Simulation summary

MoO(C6H6)(a) → MoO(a) + C6H6(a) on the molybdenum (111) surface | rev-vdW-DF2 (remark: this method missed its lab check; no saddle, as the path falls straight to the products) | energy of the highest point on the proposed path relative to the adsorbed reactant 0.68 eV